Relaxed structures from a DFT study of Sb2Te3 (R-3m); tetradymite structure, in tension along [10-10]

They can include metastable forms, forms that only their symmetry keeps from distorting, and reference structures, such as a clean host or a free molecule. Many lattices were held, and may come from another functional.

The crystal (Sb2Te3), relaxed in r2SCAN+rVV10 with its tensile strain held at 1% and its other strains free:
{"group": "C2/m", "cell": {"a": 7.508, "b": 4.282, "c": 10.611, "beta": 103.97}, "sites": [["Sb", "4i", 0.103, 0.5, 0.3084], ["Te", "2c", 0, 0, 0.5], ["Te", "4i", 0.2146, 0, 0.144]]}

The crystal (Sb2Te3), relaxed in r2SCAN+rVV10 with its tensile strain held at 2.5% and its other strains free:
{"group": "C2/m", "cell": {"a": 7.619, "b": 4.269, "c": 10.575, "beta": 104.77}, "sites": [["Sb", "4i", 0.1033, 0.5, 0.308], ["Te", "2c", 0, 0, 0.5], ["Te", "4i", 0.214, 0, 0.1435]]}

The crystal (Sb2Te3), relaxed in r2SCAN+rVV10 with its tensile strain held at 5% and its other strains free:
{"group": "C2/m", "cell": {"a": 7.805, "b": 4.25, "c": 10.494, "beta": 106.02}, "sites": [["Sb", "4i", 0.1036, 0.5, 0.8071], ["Te", "2a", 0, 0, 0], ["Te", "4i", 0.2132, 0, 0.6422]]}

The crystal (Sb2Te3), relaxed in r2SCAN+rVV10 with its tensile strain held at 7.5% and its other strains free:
{"group": "C2/m", "cell": {"a": 7.991, "b": 4.231, "c": 10.394, "beta": 107.17}, "sites": [["Sb", "4i", 0.1043, 0.5, 0.8059], ["Te", "2a", 0, 0, 0], ["Te", "4i", 0.2126, 0, 0.6404]]}

The crystal (Sb2Te3), relaxed in r2SCAN+rVV10 with its tensile strain held at 10% and its other strains free:
{"group": "C2/m", "cell": {"a": 8.177, "b": 4.208, "c": 10.281, "beta": 108.31}, "sites": [["Sb", "4i", 0.1062, 0.5, 0.8047], ["Te", "2a", 0, 0, 0], ["Te", "4i", 0.212, 0, 0.6383]]}

The crystal (Sb2Te3), relaxed in r2SCAN+rVV10 with its tensile strain held at 12.5% and its other strains free:
{"group": "C2/m", "cell": {"a": 8.363, "b": 4.175, "c": 10.153, "beta": 109.33}, "sites": [["Sb", "4i", 0.1109, 0.5, 0.804], ["Te", "2a", 0, 0, 0], ["Te", "4i", 0.2127, 0, 0.6367]]}

The crystal (Sb2Te3), relaxed in r2SCAN+rVV10 with its tensile strain held at 15% and its other strains free:
{"group": "C2/m", "cell": {"a": 8.548, "b": 4.154, "c": 10.03, "beta": 110.31}, "sites": [["Sb", "4i", 0.114, 0.5, 0.8032], ["Te", "2a", 0, 0, 0], ["Te", "4i", 0.213, 0, 0.6353]]}

The crystal (Sb2Te3), relaxed in r2SCAN+rVV10 with its tensile strain held at 11.25% and its other strains free:
{"group": "C2/m", "cell": {"a": 8.27, "b": 4.188, "c": 10.219, "beta": 108.81}, "sites": [["Sb", "4i", 0.109, 0.5, 0.8044], ["Te", "2a", 0, 0, 0], ["Te", "4i", 0.2126, 0, 0.6376]]}

The crystal (Sb2Te3), relaxed in r2SCAN+rVV10 with its tensile strain held at 17.5% and its other strains free:
{"group": "C2/m", "cell": {"a": 8.734, "b": 4.14, "c": 9.899, "beta": 111.19}, "sites": [["Sb", "4i", 0.1166, 0.5, 0.8025], ["Te", "2a", 0, 0, 0], ["Te", "4i", 0.2138, 0, 0.634]]}

The crystal (Sb2Te3), relaxed in r2SCAN+rVV10 with its tensile strain held at 20% and its other strains free:
{"group": "C2/m", "cell": {"a": 8.92, "b": 4.129, "c": 9.771, "beta": 111.97}, "sites": [["Sb", "4i", 0.1198, 0.5, 0.302], ["Te", "2c", 0, 0, 0.5], ["Te", "4i", 0.2147, 0, 0.1329]]}

The crystal (Sb2Te3), relaxed in r2SCAN+rVV10 with its tensile strain held at 22.5% and its other strains free:
{"group": "C2/m", "cell": {"a": 9.106, "b": 4.125, "c": 9.645, "beta": 112.79}, "sites": [["Sb", "4i", 0.1232, 0.5, 0.8017], ["Te", "2a", 0, 0, 0], ["Te", "4i", 0.2151, 0, 0.6315]]}

The crystal (Sb2Te3), relaxed in r2SCAN+rVV10 with its tensile strain held at 25% and its other strains free:
{"group": "C2/m", "cell": {"a": 9.292, "b": 4.117, "c": 9.546, "beta": 112.67}, "sites": [["Sb", "4i", 0.1327, 0.5, 0.8043], ["Te", "2a", 0, 0, 0], ["Te", "4i", 0.2183, 0, 0.6316]]}

The crystal (Sb2Te3), relaxed in r2SCAN+rVV10 with its tensile strain held at 27.5% and its other strains free:
{"group": "C2/m", "cell": {"a": 9.478, "b": 4.113, "c": 9.484, "beta": 112.7}, "sites": [["Sb", "4i", 0.1417, 0.5, 0.3075], ["Te", "2c", 0, 0, 0.5], ["Te", "4i", 0.2187, 0, 0.1317]]}

The crystal (Sb2Te3), relaxed in r2SCAN+rVV10 with its tensile strain held at 23.55% and its other strains free:
{"group": "C2/m", "cell": {"a": 9.184, "b": 4.123, "c": 9.602, "beta": 113.08}, "sites": [["Sb", "4i", 0.1248, 0.5, 0.3021], ["Te", "2c", 0, 0, 0.5], ["Te", "4i", 0.215, 0, 0.1312]]}

The crystal (Sb2Te3), relaxed in rev-vdW-DF2 with its tensile strain held at 1% and its other strains free:
{"group": "C2/m", "cell": {"a": 7.562, "b": 4.312, "c": 10.476, "beta": 104.27}, "sites": [["Sb", "4i", 0.1018, 0.5, 0.8051], ["Te", "2a", 0, 0, 0], ["Te", "4i", 0.2125, 0, 0.6371]]}

The crystal (Sb2Te3), relaxed in rev-vdW-DF2 with its tensile strain held at 2.5% and its other strains free:
{"group": "C2/m", "cell": {"a": 7.675, "b": 4.3, "c": 10.431, "beta": 105.08}, "sites": [["Sb", "4i", 0.1018, 0.5, 0.8045], ["Te", "2a", 0, 0, 0], ["Te", "4i", 0.2116, 0, 0.6364]]}

The crystal (Sb2Te3), relaxed in rev-vdW-DF2 with its tensile strain held at 5% and its other strains free:
{"group": "C2/m", "cell": {"a": 7.862, "b": 4.28, "c": 10.363, "beta": 106.3}, "sites": [["Sb", "4i", 0.102, 0.5, 0.8038], ["Te", "2a", 0, 0, 0], ["Te", "4i", 0.2109, 0, 0.6355]]}

The crystal (Sb2Te3), relaxed in rev-vdW-DF2 with its tensile strain held at 7.5% and its other strains free:
{"group": "C2/m", "cell": {"a": 8.049, "b": 4.26, "c": 10.274, "beta": 107.47}, "sites": [["Sb", "4i", 0.1024, 0.5, 0.3028], ["Te", "2c", 0, 0, 0.5], ["Te", "4i", 0.2102, 0, 0.1341]]}

The crystal (Sb2Te3), relaxed in rev-vdW-DF2 with its tensile strain held at 10% and its other strains free:
{"group": "C2/m", "cell": {"a": 8.236, "b": 4.238, "c": 10.174, "beta": 108.63}, "sites": [["Sb", "4i", 0.1038, 0.5, 0.8019], ["Te", "2a", 0, 0, 0], ["Te", "4i", 0.2098, 0, 0.6325]]}

The crystal (Sb2Te3), relaxed in rev-vdW-DF2 with its tensile strain held at 12.5% and its other strains free:
{"group": "C2/m", "cell": {"a": 8.423, "b": 4.215, "c": 10.036, "beta": 109.84}, "sites": [["Sb", "4i", 0.106, 0.5, 0.801], ["Te", "2a", 0, 0, 0], ["Te", "4i", 0.2092, 0, 0.6306]]}

The crystal (Sb2Te3), relaxed in rev-vdW-DF2 with its tensile strain held at 15% and its other strains free:
{"group": "C2/m", "cell": {"a": 8.61, "b": 4.199, "c": 9.91, "beta": 110.91}, "sites": [["Sb", "4i", 0.1082, 0.5, 0.8003], ["Te", "2a", 0, 0, 0], ["Te", "4i", 0.2094, 0, 0.6294]]}

The crystal (Sb2Te3), relaxed in rev-vdW-DF2 with its tensile strain held at 17.5% and its other strains free:
{"group": "C2/m", "cell": {"a": 8.798, "b": 4.185, "c": 9.783, "beta": 112.05}, "sites": [["Sb", "4i", 0.1097, 0.5, 0.2998], ["Te", "2c", 0, 0, 0.5], ["Te", "4i", 0.2088, 0, 0.1284]]}

The crystal (Sb2Te3), relaxed in rev-vdW-DF2 with its tensile strain held at 20% and its other strains free:
{"group": "C2/m", "cell": {"a": 8.985, "b": 4.184, "c": 9.644, "beta": 113.27}, "sites": [["Sb", "4i", 0.1103, 0.5, 0.7994], ["Te", "2a", 0, 0, 0], ["Te", "4i", 0.2072, 0, 0.6273]]}

The crystal (Sb2Te3), relaxed in rev-vdW-DF2 with its tensile strain held at 22.5% and its other strains free:
{"group": "C2/m", "cell": {"a": 9.172, "b": 4.182, "c": 9.493, "beta": 114.16}, "sites": [["Sb", "4i", 0.1126, 0.5, 0.7997], ["Te", "2a", 0, 0, 0], ["Te", "4i", 0.2072, 0, 0.6264]]}

The crystal (Sb2Te3), relaxed in rev-vdW-DF2 with its tensile strain held at 27.5% and its other strains free:
{"group": "C2/m", "cell": {"a": 9.546, "b": 4.174, "c": 9.236, "beta": 115.52}, "sites": [["Sb", "4i", 0.1216, 0.5, 0.8037], ["Te", "2a", 0, 0, 0], ["Te", "4i", 0.2055, 0, 0.625]]}

The crystal (Sb2Te3), relaxed in rev-vdW-DF2 with its tensile strain held at 25% and its other strains free:
{"group": "C2/m", "cell": {"a": 9.359, "b": 4.182, "c": 9.357, "beta": 114.95}, "sites": [["Sb", "4i", 0.1167, 0.5, 0.3014], ["Te", "2c", 0, 0, 0.5], ["Te", "4i", 0.206, 0, 0.1254]]}
